| Formula | Case | Method | out-of-plane translational kinetic energy of the Ge(SH) group at time 16.19 fs [eV] | out-of-plane translational kinetic energy of the Ge(SH) group at time 31.59 fs [eV] | out-of-plane translational kinetic energy of the Ge(SH) group at time 51.39 fs [eV] | out-of-plane translational kinetic energy of the Ge(SH) group at time 73.39 fs [eV] | out-of-plane translational kinetic energy of the Ge(SH) group at time 101.99 fs [eV] | out-of-plane translational kinetic energy of the Ge(SH) group at time 134.12 fs [eV] |
|---|---|---|---|---|---|---|---|---|
| Ge(100)-(2×1), with one SH and one H on each dimer, and every SH on the same side of the row | recoil ejection of Ge(SH) from the surface, kick along the outward normal to the group Ge(SH) as a whole, which has 3 Ge-Ge bonds to the surface and whose Ge lies 2.38 Å below the highest atom, 1.28 nm² cell at 0 K, one trajectory after a recoil of 6.926 eV | r2SCAN molecular dynamics | 6.01 | 4.45 | 2.93 | 2.07 | 1.52 | 1.10 |